First-principles data

gaseous TaF4(NHtBu)⁻, doublet, anion of: (tert-butylamido)tetrafluorotantalum by ωB97X-D3(BJ) -> ZPVE 3.962 eV
gaseous SiMe2(CF3), name: dimethyl(trifluoromethyl)silicon by ωB97X-D3(BJ) -> ZPVE 2.401 eV
gaseous InH2Cl⁺, doublet, cation of: chlorodihydridoindium by ωB97X-D3(BJ) -> ZPVE 0.252 eV
gaseous AsHF2⁺, doublet, cation of: difluoroarsine by ωB97X-D3(BJ) -> ZPVE 0.331 eV
gaseous AlCl3(OH2)⁻, doublet, in loosely held pieces, anion of: aquatrichloroaluminium by ωB97X-D3(BJ) -> ZPVE 0.495 eV, lowest vibrational frequency in the harmonic approximation 30 1/cm, max. harmonic vib. freq. 3950 1/cm
gaseous MoFCl5⁺, doublet, cation of: pentachlorofluoromolybdenum by ωB97X-D3(BJ) -> ZPVE 0.263 eV, lowest vibrational frequency in the harmonic approximation 49 1/cm, max. harmonic vib. freq. 713 1/cm
gaseous ZrH2F⁻, triplet, anion of: fluorodihydridozirconium by ωB97X-D3(BJ) (remark: a ground state's spin is unsure) -> ZPVE 0.255 eV
gaseous WO2(NH2)⁺, singlet, cation of: amidodioxotungsten by ωB97X-D3(BJ) -> ZPVE 0.898 eV, lowest vibrational frequency in the harmonic approximation 244 1/cm, max. harmonic vib. freq. 3601 1/cm